DFT results

When a B dopant on a C site (BC) in 3C-SiC (net magnetization 2 μB (q = +1), 1 μB (q = 0)) is calculated with DD-r2SCAN (remark: such barriers missed their lab check, and real ones can be far lower), the classical hole capture barrier at charge 0 from the configuration coordinate diagram is 0.00 eV and the Marcus barrier height for hole trapping at the defect with charge 0 is 0.00 eV.

When B–O bond cleavage in B(OH)2-OSi(OH)3 (a borosilicate glass cluster model) by H3PO4 in aqueous solution (4 additional explicit water molecules, 1 M etchant, associative pathway, not the lowest path found) is calculated with ωB97M-V/SMD//B3LYP-D4 (remark: this method missed its lab check), the Gibbs free energy of activation ΔG‡ at 25 °C for the greatest climb from the reactants or any previously reached minimum is 57.3 kJ/mol.

We ran HSE06-D3(BJ)//r2SCAN+rVV10 on the reaction N2H4(g) → NH2* + NH2* (dissociative adsorption; NH2 goes to the Al adatom and NH2 to the Al rest atom) at an adatom and the nearest rest atom (bare Al and bare Al) on clean AlN(0001)-(2×2) surface with Al adatoms (lateral cell area of 1.00 nm²) (remark: not checked against measurements; an electron probably moves on adsorption; the surface has already gained unpaired spins) and found that its pre-reaction adsorption energy, negative when bound is -2.05 eV.

We ran r2SCAN meta-GGA on an O atom (neighbours Zn at 1.83 Å (which has 4 O), Zn at 1.86 Å (4 O), Zn at 1.91 Å (4 O); 2.74 Å from the defect) at an O vacancy (charge +2; the missing O was bonded to 1 Ga and 2 Zn; nearest metals Ga at 2.4 Å, Zn at 2.7 Å, Zn at 2.7 Å, Zn at 2.7 Å and Zn at 2.8 Å) in amorphous GaZnO_x (Ga/Zn = 1/5) (remark: not checked against measurements; a learned potential made the glass; without the cell's charged background, about 0.2 eV higher per unit of positive charge; with the core hole its sign may differ) and found that its O 1s binding energy shift without final-state effects, relative to the O average in the defect-free film is -0.78 eV and its ΔEB(O 1s, initial state) with respect to the same site in the defect-free cell is -0.76 eV.

When Sn interstitial in a-Ru50Zr50 (geometry-optimized from the largest cavities, site average) is calculated with r2SCAN meta-GGA (remark: not checked against measurements; a learned potential made the glass), the incorporation energy with respect to bulk Sn is -0.39 eV.

When a surface Zr atom (bonded to H and 6 O; 0.9 Å below the adsorbate-free surface's top heavy atom; one of 2 alike) beside intact adsorbed SiH4 on pristine monoclinic ZrO2(-111) (at a coverage of 0.75/nm²) is calculated with r2SCAN ΔSCF on r2SCAN+rVV10 geometries (remark: its lab check passed, but had no case like this; its calibration, in a metal, may not carry over; at best metastable, as a reacted form is lower; less sure for a transition metal in a compound), the Zr 3d5/2 core-level binding energy (CLBE, from the surface's pre-adsorption vacuum level, aligned to one measured peak) is 186.58 eV.

We ran rev-vdW-DF2 on the reaction SiH4* + F* → SiH3* + HF* on Ir(211) precovered with 12.8 F per nm² (1.09 nm² cell) (remark: not checked against measurements; the layer rearranges into a higher form than its reference, and a lower one may exist; a pose with a barely broken bond is lower; an adsorbed state may be short-lived; it may split as it lands; the products may have a lower form, or attract) and found that its energy of reaction with all species adsorbed separately is -1.09 eV.

We ran LAK on r2SCAN geometries on an O atom (bonded to 1 In and 2 Ga; 3.41 Å from the defect) at interstitial H (charge -1; as a hydroxyl; nearest metals Ga at 2.4 Å, In at 2.5 Å, Ga at 2.7 Å, Zn at 2.7 Å and In at 2.7 Å) in amorphous 2:1:1 indium-gallium-zinc oxide (remark: such values missed their lab check; a learned potential made the glass; metals trap two of the electrons, and in HSE06 such forms are almost never as stable as charge +1; includes a lasting rearrangement of the glass) and found that its nuclear quadrupole coupling constant C_Q of ¹⁷O is -3.82 MHz.

When AlH2(iPr-amd) adsorbed on Al/Cu-terminated θ-CuAl2(101) (iPr-amd: N,N'-diisopropylacetamidinate) is calculated with r2SCAN+rVV10//rev-vdW-DF2 (remark: the same calculation in rev-vdW-DF2 missed its lab check), the Ead (negative = bound) is -1.80 eV and the E_form using solid Al and CH4, NH3 and H2 gases as references is 5.37 eV.

We ran HSE06 hybrid DFT on C on Si's site with added H near the interface of SiO2 on Si(001) (model 3) (3.6 Å into the Si from interface 1) (remark: one site in one model; not checked against measurements) and found that its passivation reaction energy ΔEr (products minus reactants, H2 molecules as the atom reservoir, EF at mid-gap of Si) is 0.16 eV.

When the etch step *Mg + *OH + HF(g) + H2O(g) → *Mg-F + H2O(g) + H2O(g) (HF turning OH into H2O, with H2O as the proton's relay) on hydroxylated MgO(111), with 13.1 bridging OH per nm² (0.91 nm² cell) is calculated with r2SCAN+rVV10, the vacuum-referenced highest occupied eigenvalue of the slab prior to the step is -3.82 eV, the vacuum-aligned LUMO level of the starting slab is -0.60 eV, the vacuum-aligned highest occupied level of the product slab, free of gaseous products is -4.11 eV and the E_LUMO − E_vac of the slab (after the step, any gaseous product desorbed) is -0.82 eV.

We ran ωB97M-V/SMD//B3LYP-D4 on the aqueous reaction in which F⁻ breaks the Ge-Ge bond of the Ge model cluster Ge(OH)2F-GeH3 (3 additional explicit water molecules, 1 M etchant, associative mechanism) (remark: this method missed its lab check; the change with temperature is unreliable; B3LYP-D4 and ωB97M-V disagree, so the saddle may be misplaced; a lower path may exist; ωB97M-V's barriers for Ge and SiGe are far above those from measured etch rates) and found that its Gibbs free energy of activation ΔG‡ at 80 °C for the greatest climb from the reactants or any previously reached minimum is 152.4 kJ/mol and its log₁₀(k_TST/s⁻¹) per bond (80 °C, [etchant] = 1 M) is -9.7.

We ran PBEsol ΔSCF on r2SCAN geometries on a Mo dopant on a Ga site (MoGa) in zinc-blende GaP (charge -1, atom: P with 1 Mo at 2.34 Å and 3 Ga at 2.36 Å, 2.3 Å from the defect) (remark: such values missed their lab check, which had only other elements; one k-point can split like atoms by about 0.3 eV) and found that its P 2p binding energy shift with respect to the pristine bulk is -0.51 eV.

We ran rev-vdW-DF2 on an ordered monolayer of the amine C12H27N (R-NH2 → RNH2*, R = dodecyl) on unmodified niobium (110) (molecules packed at 5.21 per nm², 2 to a cell) (remark: not checked against measurements) and found that its ΔE_rxn per molecule (vs uncoated surface + gas, negative if favourable) is -1.80 eV, its monolayer formation energy per unit area from the uncoated surface and the gas (negative if favourable) is -9.4 eV/nm² and its substrate workfunction (WF) before SAM deposition is 4.68 eV.

We ran transition-state theory with Eckart tunneling on ωB97M-V//ωB97X-D3(BJ) on the homogeneous gas-phase protolytic reaction between Hf(CH3O)2(NH2)2 and NH3 producing Hf(CH3O)(NH2)3 and CH3OH (remark: this method missed its lab check on rates) and found that its log10 of the ratio of reaction rate to collision rate at 100 °C in the high-pressure limit is -9.9, its log10 of the ratio of reaction rate to collision rate at 200 °C in the high-pressure limit is -8.1, its log10 of the ratio of reaction rate to collision rate at 300 °C in the high-pressure limit is -7.4 and its log10 of the ratio of reaction rate to collision rate at 400 °C in the high-pressure limit is -6.9.

When a Ti dopant on a B site (TiB) in cubic BAs (space group F-43m, cubic) (q = 0, S = 1/2, Ti displaced from the lattice site, akin to an interstitial–vacancy complex) is calculated with r2SCAN + T-matrix (remark: not checked against measurements; leaves out scattering by the defect's spin or reorientation; rough, as its electronic state depends on the k-points), the lowest-lying phonon scattering resonance frequency, phase-shift derived, sharp or broad is 2.7 THz.

We ran r2SCAN molecular dynamics on one impact of a neutral 25 eV Kr atom on reconstructed a-SiO2 surface with F (incident along the surface normal, aim point 0.1 Å from the topmost Si, trajectory 0.89 Å from F (0.8 Å above the top) and 0.10 Å from Si (0.4 Å below the top), T = 0 K, depth measured down from the topmost host atom (negative above)) (remark: the total energy wasn't well conserved; one trajectory, not a mean; a learned potential made the glass) and found that its lattice kinetic energy of the slab at time 57.6 fs is 10.33 eV, its lattice kinetic energy of the slab at time 97.9 fs is 10.20 eV, its lattice kinetic energy of the slab at time 139.5 fs is 8.52 eV, its lattice kinetic energy of the slab at time 179.7 fs is 8.02 eV, its lattice kinetic energy of the slab at time 263.7 fs is 7.57 eV and its lattice kinetic energy of the slab at time 305.7 fs is 6.49 eV.

When wurtzite AlN alloyed with Zn and Zr at 8.33% and 8.33% of the cation sites, respectively (Al40Zn4Zr4N48 SQS (one configuration), (0001) film strained biaxially by -3%, homogeneous +P to -P or reverse switching through the layered hexagonal structure) is calculated with r2SCAN meta-GGA (remark: not checked against measurements), the switching barrier Eb is 581.4 meV per formula unit, the energy difference between the reversed and initial states at fixed dopant positions is 5.3 meV per formula unit and the spontaneous polarization Ps (half the switched charge along c) is 141.0 μC/cm2.

We ran HSE06 + one-dimensional multiphonon theory on a Sc dopant on a Hf site (ScHf) in ferroelectric orthorhombic HfO2 (net magnetization 1 μB (q = 0), 0 μB (q = -1)) (remark: the same atoms are lower as another defect; from an extrapolated curve; near or past the s-wave limit, so it only shows fast capture; such values missed their lab check badly, and real capture can be far faster) and found that its hole capture cross-section σp at room temperature via direct multiphonon emission, defect charge q = -1 before capture is 1.6e-13 cm², its hole capture cross-section σp at 150 K via direct multiphonon emission, defect charge q = -1 before capture is 2.8e-13 cm², its hole capture cross-section σp at 450 K via direct multiphonon emission, defect charge q = -1 before capture is 1.1e-13 cm², its direct multiphonon hole capture coefficient at room temperature for the defect in charge state -1 is 9.7e-07 cm³/s and its activation energy of the hole capture cross section near 300 K for charge state -1 is -0.02 eV.

When the reaction 3 Al(CH3CH(CH2)CH3)3(g) + Ni(CO)4(g) → NiAl3(s) + 9 CH3C(CH2)CH3(g) + 4 CO(g) + 9/2 H2(g) is calculated with optB88-vdW//rev-vdW-DF2 (remark: this method missed its lab check, putting depositions too far uphill), the electronic energy of reaction is 7.71 eV, the ΔG at 200 °C with each gas at 1 bar is -3.04 eV, the ΔG at 300 °C with each gas at 1 bar is -4.97 eV and the ΔG at 400 °C with each gas at 1 bar is -6.90 eV.

When a Si atom (bonded to 3 O at 1.60 to 1.61 Å and 1 N at 1.73 Å; bonded to the added O; 0.8 Å into the amorphous SiO2 from the interface) at an N dangling bond (backed by two Si) with O in place of the N (charge 0; 0.1 Å into the amorphous SiO2 from the interface) in a stack of Si0.75Ge0.25(110) strained to Si, with nitrided SiO2 on top is calculated with HSE06 ΔSCF (remark: atoms' shifts narrowly missed their lab check; one small model of the interface; the frozen core made Si's shifts 12% too large in test molecules), the Si 2p binding energy shift with respect to the same atom without the defect is 0.37 eV.

We ran TASK on r2SCAN geometries on Cl_O-substituted α-Ga2O3 (R-3c) at an Cl fraction of 1.04% on the O site, 6.5×10²⁰ cm⁻³ (periodically repeated neutral dopants, lattice constants fixed at the undoped r2SCAN values, no SOC) (remark: the same calculation in HSE06 missed its lab check) and found that its Drude effective mass of the dopant-free host with as many conduction electrons, modelled with rigid bands is 0.388 m₀ and its unscreened plasma energy of the undoped host in the rigid-band approximation at the same electron concentration is 1.52 eV.

When a substrate-free Hf0.5Zr0.5O2 film 6 cation layers thick, cut parallel to the (100) plane of the antipolar Pbca crystal (indexed with a = 10.0 Å, b = 5.2 Å, c = 5.1 Å, alternating Hf/Zr planes, +1.5% in-plane biaxial strain, unpassivated) is calculated with one-shot HSE06 on r2SCAN+rVV10 orbitals and geometries (remark: not checked against measurements; it may have no barrier to the lower form; only metastable), the surface energy γ (mean of both faces, relative to the equally strained crystal) is 1.8 J m⁻² and the total energy minus that of the strain-free bulk P21/c structure is 575.0 meV per cation.

We ran HSE06-D3(BJ)//r2SCAN+rVV10 on the reaction Sr(acnac)* + F* + Hacnac(g) → Sr(acnac)2* + HF(g) (acnac = 4-iminopent-2-en-2-olate) at a top Sr atom (originally bonded to 7 F) on SrF2 surface with (111) orientation (A = 1.29 nm² per surface cell) (remark: not checked against measurements) and found that its ΔE_rxn for the ligand-uptake step is 0.70 eV.

We ran DFT (PBEsol) on Ru substituting for Si at the coincidence interface of tetragonal MoSi2(110) with Ta-terminated WC-type TaN(0001) (one solute atom per 0.71 nm², matched at 4:9 surface cells, rotated by 0.1°, TaN strained by 2.8% and 2.5%) (remark: not checked against measurements; an idealized interface, with no sites tried inside the TaN) and found that its segregation energy at the most stable site, relative to a substitutional site in bulk MoSi2 (negative = favorable segregation) is -3.11 eV.

We ran r2SCAN meta-GGA on a Ga atom (bonded to 4 O; 3.49 Å from the defect) at interstitial H (charge -1; as H on metal; nearest metals Zn at 1.7 Å, Zn at 1.8 Å, Ga at 3.0 Å, Ga at 3.1 Å and Ga at 3.1 Å) in amorphous GaZnO_x (Ga/Zn = 1/1) (remark: such values missed their lab check; a learned potential made the glass; usually not the lowest form at this charge) and found that its NQCC C_Q for Ga-71 is 13.1 MHz and its asymmetry ηQ of the quadrupole coupling tensor is 0.53.

We ran r2SCAN+rVV10//rev-vdW-DF2 on Ni(CH2CHCH2)Cp adsorbed on Ni-terminated δ-Ni2Si(100) (axes b < a < c) precovered with 7.6 H per nm² (lateral cell area: 1.05 nm²) (remark: the same calculation in rev-vdW-DF2 missed its lab check on clean surfaces; it binds differently on the clean surface) and found that its change in E_ads with respect to the pristine surface (positive = less strongly bound) is 1.30 eV.

When Mo self-diffusion along the coincidence interface of Mo(110) with two sheets of graphene (16 surface cells on 22 of graphene, rotated 6.2°, with graphene strained by -0.1% and -2.6%) is calculated with RPBE+D4 (remark: the same calculation in r2SCAN missed its lab check; an idealized interface; its electronic state is unsure; its dispersion energy is unsure), the VFE of Mo is 1.43 eV and the Mo self-interstitial formation energy is 3.09 eV.

When an O atom (bonded to 2 Ga at 1.83 to 2.12 Å and 2 Zn at 2.00 to 2.03 Å; 1.8 Å from the defect's centre; 3.8 Å into the amorphous InGaZnO4 from the interface) at an O vacancy (charge +2; 3.9 Å into the amorphous InGaZnO4 from the interface) in a stack of amorphous InGaZnO4 capped with amorphous Al2O3 is calculated with HSE06 ΔSCF (remark: atoms' shifts narrowly missed their lab check; one small model of the interface; includes a wider rearrangement of the stack; an unsure alignment), the O 1s binding energy shift with respect to the same atom without the defect is 0.36 eV.

We ran r2SCAN meta-GGA on an O atom (bonded to 3 In; 3.19 Å from the defect) at an O vacancy with one H 3.2 Å away (charge -1; as H on metal; the missing O was bonded to 1 In and 2 Ga; the metals nearest to the vacant site are In at 1.7 Å, Ga at 1.7 Å, Ga at 2.2 Å, Ga at 2.6 Å and Ga at 3.5 Å) in amorphous InGaO_x (In/Ga = 1/1) (remark: such values missed their lab check; a learned potential made the glass; metals trap two of the electrons, and in HSE06 such forms are almost never as stable as charge +1; includes a lasting rearrangement of the glass) and found that its nuclear quadrupole coupling constant C_Q of ¹⁷O is 5.69 MHz and its asymmetry ηQ of the quadrupole coupling tensor is 0.55.

We ran r2SCAN meta-GGA on a Si vacancy with added 2 H near the interface of pseudomorphic Si0.75Ge0.25 on Si(001) (3.4 Å from interface 1 on the Si0.75Ge0.25 side) (remark: one site in one model; a nearby site is lower; a lower state of another sort isn't counted; not checked against measurements) and found that its binding energy (positive if bound) relative to 2 separate atoms of interstitial H 8.3 Å into the Si0.75Ge0.25 (Fermi level at the VBM of Si0.75Ge0.25) is 3.94 eV.

When interstitial Li at the P core of the perfect 60° dislocation in InP (space group F-43m) (Burgers vector 1/2⟨110⟩, line along ⟨110⟩, glide plane (111), core structure: glide set, with a 5/7 ring and a single period, one defect per 16.7 Å of line) is calculated with HSE06 on r2SCAN geometries (remark: not checked against measurements), the thermodynamically stable defect charge state at the core, EF at 63% of the band gap above the VBM is 1 e and the ground-state charge of the defect in bulk material away from the dislocation, Fermi level 63% of the gap above the valence band edge is 1 e.